* monoclinic CsTaAsPO₈ (space group Cm, no. 8): r2SCAN+rVV10 (remark: doubtful) mean electron mass 1.64 electron masses
* hexagonal YbPdPb (space group P-62m, no. 189), (10-10) face, 20.3 Å film: PET-OMat-S (machine-learned potential) surface energy 0.89 J/m²
* RbAgF2 (space group R-3m): PET-MAD-S 1.6 (machine-learned potential) energy of formation -1.99 eV per atom
* CdS (space group R3m), (11-20) surface, 8.2 Å film: N12-SX calculated smallest direct gap 2.890 eV [measured: bulk CdS (wurtzite, P63mc): band gap 2.42 eV (at Γ)]